Relaxed structures from a DFT study of AlHCl2 adsorbed on Al/Cu-terminated η2-CuAl(001) (axes b < c < a)

They can include metastable forms and reference structures, such as a clean host or a free molecule. Learned potentials proposed many of the starting structures, and made any amorphous part.

A slab (Al61Cl2Cu55H), relaxed in rev-vdW-DF2 with the first 80 atoms held:
119
Lattice="11.861 0 0 -5.7262 10.3872 0 0 0 27.5" pbc="T T F"
Al 3.222 1.439 6
Cu 5.719 1.651 6.026
Al -0.295 3.516 6
Cu 2.202 3.728 6.026
Al 8.048 5.594 6
Cu -1.315 5.806 6.026
Al 4.531 7.671 6
Cu 7.028 7.883 6.026
Al 1.013 9.749 6
Cu 3.511 9.961 6.026
Al 8.217 1.863 6.053
Al 4.699 3.94 6.053
Al 1.182 6.018 6.053
Al -2.335 8.095 6.053
Al 6.008 10.173 6.053
Cu 1.074 1.818 7.314
Cu 9.417 3.895 7.314
Cu 5.9 5.973 7.314
Cu 2.382 8.05 7.314
Cu -1.135 10.128 7.314
Cu 10.333 1.429 7.399
Cu 6.815 3.507 7.399
Cu 3.298 5.584 7.399
Cu -0.219 7.662 7.399
Cu -3.737 9.739 7.399
Al 5.745 1.694 8.638
Al 2.228 3.772 8.638
Al -1.29 5.849 8.638
Al 7.054 7.926 8.638
Al 3.536 10.004 8.638
Al 2.954 0.985 8.86
Al -0.563 3.063 8.86
Al 7.78 5.14 8.86
Al 4.263 7.217 8.86
Al 0.745 9.295 8.86
Al 0.163 0.276 9.083
Al 8.507 2.353 9.083
Al 4.989 4.431 9.083
Al 1.472 6.508 9.083
Al -2.046 8.586 9.083
Cu 7.436 0.541 10.321
Cu 3.919 2.618 10.321
Cu 0.401 4.696 10.321
Cu -3.116 6.773 10.321
Cu 5.227 8.851 10.321
Cu 4.834 0.152 10.406
Cu 1.317 2.229 10.406
Cu -2.201 4.307 10.406
Cu 6.143 6.384 10.406
Cu 2.625 8.462 10.406
Al 9.552 0.107 11.668
Cu 0.189 0.319 11.694
Al 2.686 0.531 11.72
Al 6.035 2.185 11.668
Cu 8.532 2.397 11.694
Al -0.832 2.608 11.72
Al 2.517 4.262 11.668
Cu 5.015 4.474 11.694
Al 7.512 4.686 11.72
Al -1 6.34 11.668
Cu 1.497 6.551 11.694
Al 3.995 6.763 11.72
Al -4.518 8.417 11.668
Cu -2.02 8.629 11.694
Al 0.477 8.841 11.72
Cu 7.404 0.486 12.982
Cu 3.886 2.564 12.982
Cu 0.369 4.641 12.982
Cu -3.148 6.718 12.982
Cu 5.195 8.796 12.982
Cu 4.802 0.097 13.067
Cu 1.284 2.175 13.067
Cu -2.233 4.252 13.067
Cu 6.111 6.33 13.067
Cu 2.593 8.407 13.067
Al 0.214 0.362 14.305
Al 8.557 2.44 14.305
Al 5.04 4.517 14.305
Al 1.523 6.595 14.305
Al -1.995 8.672 14.305
Al 5.787 1.76 14.528
Al 2.283 3.836 14.517
Al -1.268 5.927 14.524
Al 7.086 7.996 14.521
Al 3.572 10.069 14.541
Al 2.99 1.029 14.749
Al 7.776 5.189 14.729
Al 4.284 7.261 14.739
Al -0.509 3.094 14.775
Al 0.772 9.34 14.754
Cu 10.252 1.296 16.083
Cu 6.738 3.353 16.074
Cu 0.622 5.117 16.065
Cu 3.184 5.453 16.068
Cu -0.276 7.493 16.088
Cu -3.822 9.595 16.059
Cu 7.706 0.974 16.2
Cu 4.174 3.05 16.187
Cu -2.873 7.209 16.151
Cu 5.475 9.284 16.173
Al 0.582 0.971 17.137
Al 5.389 5.132 17.117
Al -1.625 9.274 17.122
Cu 3.042 1.124 17.25
Al 8.952 3.093 17.17
Cu 7.846 5.29 17.219
Cu 4.342 7.354 17.226
Al 5.511 1.279 17.292
Cu -0.445 3.225 17.313
Al 1.991 3.371 17.302
Al 6.818 7.529 17.296
Cu 0.835 9.414 17.252
Al 3.272 9.547 17.288
Al -1.562 5.528 17.393
Al 1.836 7.09 17.409
H -1.116 5.819 19.023
Al 0.063 4.534 19.308
Cl 1.637 6.215 19.612
Cl -0.277 3.768 21.258

A slab (Al61Cl2Cu55H), relaxed in rev-vdW-DF2 with the first 80 atoms held:
119
Lattice="11.861 0 0 -5.7262 10.3872 0 0 0 27.5" pbc="T T F"
Al 3.222 1.439 6
Cu 5.719 1.651 6.026
Al -0.295 3.516 6
Cu 2.202 3.728 6.026
Al 8.048 5.594 6
Cu -1.315 5.806 6.026
Al 4.531 7.671 6
Cu 7.028 7.883 6.026
Al 1.013 9.749 6
Cu 3.511 9.961 6.026
Al 8.217 1.863 6.053
Al 4.699 3.94 6.053
Al 1.182 6.018 6.053
Al -2.335 8.095 6.053
Al 6.008 10.173 6.053
Cu 1.074 1.818 7.314
Cu 9.417 3.895 7.314
Cu 5.9 5.973 7.314
Cu 2.382 8.05 7.314
Cu -1.135 10.128 7.314
Cu 10.333 1.429 7.399
Cu 6.815 3.507 7.399
Cu 3.298 5.584 7.399
Cu -0.219 7.662 7.399
Cu -3.737 9.739 7.399
Al 5.745 1.694 8.638
Al 2.228 3.772 8.638
Al -1.29 5.849 8.638
Al 7.054 7.926 8.638
Al 3.536 10.004 8.638
Al 2.954 0.985 8.86
Al -0.563 3.063 8.86
Al 7.78 5.14 8.86
Al 4.263 7.217 8.86
Al 0.745 9.295 8.86
Al 0.163 0.276 9.083
Al 8.507 2.353 9.083
Al 4.989 4.431 9.083
Al 1.472 6.508 9.083
Al -2.046 8.586 9.083
Cu 7.436 0.541 10.321
Cu 3.919 2.618 10.321
Cu 0.401 4.696 10.321
Cu -3.116 6.773 10.321
Cu 5.227 8.851 10.321
Cu 4.834 0.152 10.406
Cu 1.317 2.229 10.406
Cu -2.201 4.307 10.406
Cu 6.143 6.384 10.406
Cu 2.625 8.462 10.406
Al 9.552 0.107 11.668
Cu 0.189 0.319 11.694
Al 2.686 0.531 11.72
Al 6.035 2.185 11.668
Cu 8.532 2.397 11.694
Al -0.832 2.608 11.72
Al 2.517 4.262 11.668
Cu 5.015 4.474 11.694
Al 7.512 4.686 11.72
Al -1 6.34 11.668
Cu 1.497 6.551 11.694
Al 3.995 6.763 11.72
Al -4.518 8.417 11.668
Cu -2.02 8.629 11.694
Al 0.477 8.841 11.72
Cu 7.404 0.486 12.982
Cu 3.886 2.564 12.982
Cu 0.369 4.641 12.982
Cu -3.148 6.718 12.982
Cu 5.195 8.796 12.982
Cu 4.802 0.097 13.067
Cu 1.284 2.175 13.067
Cu -2.233 4.252 13.067
Cu 6.111 6.33 13.067
Cu 2.593 8.407 13.067
Al 0.214 0.362 14.305
Al 8.557 2.44 14.305
Al 5.04 4.517 14.305
Al 1.523 6.595 14.305
Al -1.995 8.672 14.305
Al 5.777 1.76 14.526
Al 2.264 3.836 14.531
Al 7.092 7.99 14.531
Al 3.578 10.064 14.526
Al -1.25 5.916 14.56
Al 2.982 1.034 14.731
Al -0.523 3.088 14.732
Al 7.783 5.187 14.732
Al 4.292 7.265 14.731
Al 0.77 9.336 14.769
Cu 10.24 1.285 16.067
Cu 6.734 3.356 16.067
Cu 3.219 5.452 16.054
Cu -3.814 9.606 16.054
Cu 7.679 0.953 16.164
Cu 4.176 3.071 16.173
Cu 0.644 5.137 16.161
Cu -2.848 7.199 16.161
Cu -0.306 7.515 16.195
Cu 5.499 9.294 16.173
Al 0.585 0.991 17.116
Al 5.411 5.145 17.116
Cu 3.021 1.193 17.225
Al 8.914 3.044 17.155
Cu -0.476 3.197 17.225
Cu 7.855 5.282 17.225
Cu 4.412 7.376 17.225
Al 5.497 1.285 17.291
Al 1.984 3.422 17.321
Al 1.991 7.166 17.271
Al 6.865 7.545 17.321
Al -1.721 9.358 17.272
Cu 0.825 9.43 17.294
Al 3.298 9.589 17.291
Al -1.552 5.406 17.402
Al -0.326 7.48 18.736
H -1.185 6.028 18.976
Cl 1.508 6.793 19.779
Cl -1.816 8.755 19.777

A slab (Al61Cl2Cu55H), relaxed in rev-vdW-DF2 with the first 80 atoms held:
119
Lattice="11.861 0 0 -5.7262 10.3872 0 0 0 27.5" pbc="T T F"
Al 3.222 1.439 6
Cu 5.719 1.651 6.026
Al -0.295 3.516 6
Cu 2.202 3.728 6.026
Al 8.048 5.594 6
Cu -1.315 5.806 6.026
Al 4.531 7.671 6
Cu 7.028 7.883 6.026
Al 1.013 9.749 6
Cu 3.511 9.961 6.026
Al 8.217 1.863 6.053
Al 4.699 3.94 6.053
Al 1.182 6.018 6.053
Al -2.335 8.095 6.053
Al 6.008 10.173 6.053
Cu 1.074 1.818 7.314
Cu 9.417 3.895 7.314
Cu 5.9 5.973 7.314
Cu 2.382 8.05 7.314
Cu -1.135 10.128 7.314
Cu 10.333 1.429 7.399
Cu 6.815 3.507 7.399
Cu 3.298 5.584 7.399
Cu -0.219 7.662 7.399
Cu -3.737 9.739 7.399
Al 5.745 1.694 8.638
Al 2.228 3.772 8.638
Al -1.29 5.849 8.638
Al 7.054 7.926 8.638
Al 3.536 10.004 8.638
Al 2.954 0.985 8.86
Al -0.563 3.063 8.86
Al 7.78 5.14 8.86
Al 4.263 7.217 8.86
Al 0.745 9.295 8.86
Al 0.163 0.276 9.083
Al 8.507 2.353 9.083
Al 4.989 4.431 9.083
Al 1.472 6.508 9.083
Al -2.046 8.586 9.083
Cu 7.436 0.541 10.321
Cu 3.919 2.618 10.321
Cu 0.401 4.696 10.321
Cu -3.116 6.773 10.321
Cu 5.227 8.851 10.321
Cu 4.834 0.152 10.406
Cu 1.317 2.229 10.406
Cu -2.201 4.307 10.406
Cu 6.143 6.384 10.406
Cu 2.625 8.462 10.406
Al 9.552 0.107 11.668
Cu 0.189 0.319 11.694
Al 2.686 0.531 11.72
Al 6.035 2.185 11.668
Cu 8.532 2.397 11.694
Al -0.832 2.608 11.72
Al 2.517 4.262 11.668
Cu 5.015 4.474 11.694
Al 7.512 4.686 11.72
Al -1 6.34 11.668
Cu 1.497 6.551 11.694
Al 3.995 6.763 11.72
Al -4.518 8.417 11.668
Cu -2.02 8.629 11.694
Al 0.477 8.841 11.72
Cu 7.404 0.486 12.982
Cu 3.886 2.564 12.982
Cu 0.369 4.641 12.982
Cu -3.148 6.718 12.982
Cu 5.195 8.796 12.982
Cu 4.802 0.097 13.067
Cu 1.284 2.175 13.067
Cu -2.233 4.252 13.067
Cu 6.111 6.33 13.067
Cu 2.593 8.407 13.067
Al 0.214 0.362 14.305
Al 8.557 2.44 14.305
Al 5.04 4.517 14.305
Al 1.523 6.595 14.305
Al -1.995 8.672 14.305
Al 5.788 1.768 14.521
Al 2.267 3.846 14.528
Al -1.226 5.914 14.505
Al 7.079 8.014 14.505
Al 3.582 10.074 14.528
Al -0.539 3.108 14.747
Al 4.291 7.26 14.747
Al 2.983 1.034 14.759
Al 7.809 5.188 14.766
Al 0.774 9.344 14.759
Cu 10.215 1.304 16.093
Cu 6.735 3.371 16.056
Cu 3.245 5.42 16.092
Cu -2.87 7.19 16.108
Cu -0.309 7.511 16.079
Cu -3.825 9.588 16.078
Cu 7.683 0.972 16.151
Cu 4.177 3.042 16.151
Cu 0.656 5.129 16.18
Cu 5.484 9.283 16.18
Al 0.569 0.992 17.111
Al 1.903 7.21 17.111
Al -1.629 9.292 17.128
Cu -0.503 3.211 17.24
Cu 4.364 7.342 17.24
Cu 3.039 1.134 17.259
Al 5.518 1.31 17.299
Al 1.988 3.376 17.297
Cu 7.867 5.287 17.27
Al -1.565 5.406 17.263
Al 6.799 7.471 17.263
Cu 0.834 9.441 17.259
Al 3.306 9.603 17.296
Al 8.842 2.973 17.409
Al 5.37 5.024 17.409
Al 7.565 4.776 19.566
Cl 8.347 2.58 19.703
Cl 5.264 4.401 19.703
H 7.982 5.482 20.923

A slab (Al61Cl2Cu55H), relaxed in rev-vdW-DF2 with the first 80 atoms held:
119
Lattice="11.861 0 0 -5.7262 10.3872 0 0 0 27.5" pbc="T T F"
Al 3.222 1.439 6
Cu 5.719 1.651 6.026
Al -0.295 3.516 6
Cu 2.202 3.728 6.026
Al 8.048 5.594 6
Cu -1.315 5.806 6.026
Al 4.531 7.671 6
Cu 7.028 7.883 6.026
Al 1.013 9.749 6
Cu 3.511 9.961 6.026
Al 8.217 1.863 6.053
Al 4.699 3.94 6.053
Al 1.182 6.018 6.053
Al -2.335 8.095 6.053
Al 6.008 10.173 6.053
Cu 1.074 1.818 7.314
Cu 9.417 3.895 7.314
Cu 5.9 5.973 7.314
Cu 2.382 8.05 7.314
Cu -1.135 10.128 7.314
Cu 10.333 1.429 7.399
Cu 6.815 3.507 7.399
Cu 3.298 5.584 7.399
Cu -0.219 7.662 7.399
Cu -3.737 9.739 7.399
Al 5.745 1.694 8.638
Al 2.228 3.772 8.638
Al -1.29 5.849 8.638
Al 7.054 7.926 8.638
Al 3.536 10.004 8.638
Al 2.954 0.985 8.86
Al -0.563 3.063 8.86
Al 7.78 5.14 8.86
Al 4.263 7.217 8.86
Al 0.745 9.295 8.86
Al 0.163 0.276 9.083
Al 8.507 2.353 9.083
Al 4.989 4.431 9.083
Al 1.472 6.508 9.083
Al -2.046 8.586 9.083
Cu 7.436 0.541 10.321
Cu 3.919 2.618 10.321
Cu 0.401 4.696 10.321
Cu -3.116 6.773 10.321
Cu 5.227 8.851 10.321
Cu 4.834 0.152 10.406
Cu 1.317 2.229 10.406
Cu -2.201 4.307 10.406
Cu 6.143 6.384 10.406
Cu 2.625 8.462 10.406
Al 9.552 0.107 11.668
Cu 0.189 0.319 11.694
Al 2.686 0.531 11.72
Al 6.035 2.185 11.668
Cu 8.532 2.397 11.694
Al -0.832 2.608 11.72
Al 2.517 4.262 11.668
Cu 5.015 4.474 11.694
Al 7.512 4.686 11.72
Al -1 6.34 11.668
Cu 1.497 6.551 11.694
Al 3.995 6.763 11.72
Al -4.518 8.417 11.668
Cu -2.02 8.629 11.694
Al 0.477 8.841 11.72
Cu 7.404 0.486 12.982
Cu 3.886 2.564 12.982
Cu 0.369 4.641 12.982
Cu -3.148 6.718 12.982
Cu 5.195 8.796 12.982
Cu 4.802 0.097 13.067
Cu 1.284 2.175 13.067
Cu -2.233 4.252 13.067
Cu 6.111 6.33 13.067
Cu 2.593 8.407 13.067
Al 0.214 0.362 14.305
Al 8.557 2.44 14.305
Al 5.04 4.517 14.305
Al 1.523 6.595 14.305
Al -1.995 8.672 14.305
Al 5.795 1.738 14.548
Al 2.241 3.837 14.547
Al -1.243 5.926 14.529
Al 7.093 7.995 14.533
Al 3.577 10.08 14.537
Al 2.978 1.015 14.732
Al -0.56 3.126 14.747
Al 0.795 9.334 14.749
Al 7.812 5.195 14.754
Al 4.297 7.269 14.761
Cu -3.817 9.602 16.043
Cu 10.269 1.293 16.08
Cu 4.165 3.037 16.083
Cu 6.732 3.372 16.063
Cu 3.219 5.439 16.082
Cu -0.306 7.539 16.077
Cu 7.685 1.011 16.22
Cu 0.682 5.147 16.205
Cu -2.849 7.221 16.189
Cu 5.494 9.306 16.2
Al 8.952 3.085 17.113
Al 5.414 5.145 17.121
Al 1.898 7.257 17.111
Al -1.616 9.337 17.148
Al 0.631 1.028 17.154
Cu 3.056 1.128 17.214
Cu -0.432 3.226 17.247
Cu 7.878 5.301 17.255
Al -1.503 5.464 17.31
Cu 4.357 7.383 17.261
Al 6.83 7.547 17.314
Cu 0.822 9.492 17.251
Al 3.301 9.636 17.314
Al 5.527 1.399 17.482
Al 2.063 3.471 17.477
H 2.614 3.612 19.14
Al 3.226 1.956 19.406
Cl 5.491 2.306 19.717
Cl 2.394 1.353 21.261

A slab (Al61Cl2Cu55H), relaxed in rev-vdW-DF2 with the first 80 atoms held:
119
Lattice="11.861 0 0 -5.7262 10.3872 0 0 0 27.5" pbc="T T F"
Al 3.222 1.439 6
Cu 5.719 1.651 6.026
Al -0.295 3.516 6
Cu 2.202 3.728 6.026
Al 8.048 5.594 6
Cu -1.315 5.806 6.026
Al 4.531 7.671 6
Cu 7.028 7.883 6.026
Al 1.013 9.749 6
Cu 3.511 9.961 6.026
Al 8.217 1.863 6.053
Al 4.699 3.94 6.053
Al 1.182 6.018 6.053
Al -2.335 8.095 6.053
Al 6.008 10.173 6.053
Cu 1.074 1.818 7.314
Cu 9.417 3.895 7.314
Cu 5.9 5.973 7.314
Cu 2.382 8.05 7.314
Cu -1.135 10.128 7.314
Cu 10.333 1.429 7.399
Cu 6.815 3.507 7.399
Cu 3.298 5.584 7.399
Cu -0.219 7.662 7.399
Cu -3.737 9.739 7.399
Al 5.745 1.694 8.638
Al 2.228 3.772 8.638
Al -1.29 5.849 8.638
Al 7.054 7.926 8.638
Al 3.536 10.004 8.638
Al 2.954 0.985 8.86
Al -0.563 3.063 8.86
Al 7.78 5.14 8.86
Al 4.263 7.217 8.86
Al 0.745 9.295 8.86
Al 0.163 0.276 9.083
Al 8.507 2.353 9.083
Al 4.989 4.431 9.083
Al 1.472 6.508 9.083
Al -2.046 8.586 9.083
Cu 7.436 0.541 10.321
Cu 3.919 2.618 10.321
Cu 0.401 4.696 10.321
Cu -3.116 6.773 10.321
Cu 5.227 8.851 10.321
Cu 4.834 0.152 10.406
Cu 1.317 2.229 10.406
Cu -2.201 4.307 10.406
Cu 6.143 6.384 10.406
Cu 2.625 8.462 10.406
Al 9.552 0.107 11.668
Cu 0.189 0.319 11.694
Al 2.686 0.531 11.72
Al 6.035 2.185 11.668
Cu 8.532 2.397 11.694
Al -0.832 2.608 11.72
Al 2.517 4.262 11.668
Cu 5.015 4.474 11.694
Al 7.512 4.686 11.72
Al -1 6.34 11.668
Cu 1.497 6.551 11.694
Al 3.995 6.763 11.72
Al -4.518 8.417 11.668
Cu -2.02 8.629 11.694
Al 0.477 8.841 11.72
Cu 7.404 0.486 12.982
Cu 3.886 2.564 12.982
Cu 0.369 4.641 12.982
Cu -3.148 6.718 12.982
Cu 5.195 8.796 12.982
Cu 4.802 0.097 13.067
Cu 1.284 2.175 13.067
Cu -2.233 4.252 13.067
Cu 6.111 6.33 13.067
Cu 2.593 8.407 13.067
Al 0.214 0.362 14.305
Al 8.557 2.44 14.305
Al 5.04 4.517 14.305
Al 1.523 6.595 14.305
Al -1.995 8.672 14.305
Al 5.81 1.769 14.506
Al 2.259 3.851 14.528
Al -1.244 5.918 14.527
Al 3.58 10.072 14.528
Al 7.077 7.97 14.556
Al -0.534 3.109 14.734
Al 7.824 5.163 14.734
Al 3.002 1.046 14.801
Al 4.27 7.274 14.756
Al 0.766 9.355 14.752
Cu -3.844 9.623 16.019
Cu 10.253 1.293 16.056
Cu 6.721 3.372 16.074
Cu 3.233 5.434 16.089
Cu -2.875 7.22 16.146
Cu -0.3 7.527 16.073
Cu 7.7 0.981 16.183
Cu 4.167 3.038 16.178
Cu 0.676 5.142 16.191
Cu 5.509 9.274 16.172
Al 8.93 3.077 17.11
Al 5.442 5.185 17.146
Al 1.918 7.237 17.107
Al -1.638 9.301 17.137
Cu -0.48 3.23 17.222
Cu 7.875 5.312 17.223
Al 0.49 0.94 17.332
Al 5.524 1.305 17.305
Al 1.967 3.311 17.296
Al -1.523 5.48 17.298
Cu 4.39 7.384 17.26
Cu 0.84 9.451 17.251
Al 3.33 9.623 17.307
Cu 3.052 1.099 17.358
Al 6.902 7.63 17.504
H 0.391 0.477 18.993
Al 2.084 0.173 19.36
Cl -4.184 8.303 19.642
Cl 2.469 0.833 21.341
